SrS3 (space group Aea2), (100)-oriented surface; r²SCAN+rVV10; surface formation energy: 0.45 J m⁻²
Ca3Ga2Ge2SiO12 (space group I41/acd), (110)-oriented surface; DFT (r2SCAN); surface formation energy: 1.44 J m⁻²
C40 TaSi2 (space group P6422), (21-31)-oriented surface; DFT (r2SCAN); surface formation energy: 2.28 J m⁻²
ordered CuCd0.5Zn1.5GaS4 (space group P1), (01-1)-oriented surface; DFT (r2SCAN); surface formation energy: 0.41 J m⁻²
CdTe, (211)-oriented surface; r²SCAN+rVV10; surface formation energy: 0.50 J m⁻²
TiVW2 (space group Immm), (103)-oriented surface; DFT (r2SCAN); surface formation energy: 3.03 J m⁻²
Ba3Lu2O6 (space group I4/mmm), (001)-oriented surface; DFT (r2SCAN); surface formation energy: 0.70 J m⁻²
Er5Ge3C (space group P63/mcm), (10-12)-oriented surface; DFT (r2SCAN); surface formation energy: 1.15 J m⁻²
BaPt2SnBi (space group P21/m), (103)-oriented surface; DFT (r2SCAN); surface formation energy: 0.69 J m⁻²
Sr2ZnSi2O7 (space group P-421m), (102)-oriented surface; DFT (r2SCAN); surface formation energy: 1.09 J m⁻²
perovskite YCrO3, (121)-oriented surface; DFT (r2SCAN); surface formation energy: 1.70 J m⁻²
InGeO3 (space group C2/m), (111)-oriented surface; DFT (r2SCAN); surface formation energy: 1.14 J m⁻²
Ca3MgSe4 (space group Cmmm), (021)-oriented surface; DFT (r2SCAN); surface formation energy: 0.41 J m⁻²
B2 MgAg (space group Pm-3m), (210)-oriented surface; DFT (r2SCAN); surface formation energy: 1.08 J m⁻²
ordered Sn0.5Ge0.5O2 (space group I-4), (101)-oriented surface; DFT (r2SCAN) (remark: may be polar); surface formation energy: 1.42 J m⁻²
MoFe2 Laves phase, (10-12)-oriented surface; DFT (r2SCAN); surface formation energy: 2.69 J m⁻²
Ba2Ag3InSn4 (space group P-4m2), (110)-oriented surface; DFT (r2SCAN); surface formation energy: 0.66 J m⁻²
CsSmCdTe3 (space group Cmcm), (041)-oriented surface; DFT (r2SCAN); surface formation energy: 0.29 J m⁻²
roquesite (CuInS2), (102)-oriented surface; r²SCAN+rVV10; surface formation energy: 0.71 J m⁻²
pyrochlore Ca2Ru2O7, (211)-oriented surface; DFT (r2SCAN) (remark: may be polar); surface formation energy: 1.48 J m⁻²
Rh2O3 (space group Pbcn), (100)-oriented surface; DFT (r2SCAN); surface formation energy: 1.57 J m⁻²
Pt3AuBi8 (space group R-3), (01-12)-oriented surface; DFT (r2SCAN); surface formation energy: 0.68 J m⁻²
YNi4Ge2 (space group P42/mnm), (110)-oriented surface, without spin polarization; DFT (r2SCAN); surface formation energy: 1.77 J m⁻²
La3GdO (space group Pm-3m), (221) surface; DFT (r2SCAN); surface formation energy: 0.89 J m⁻²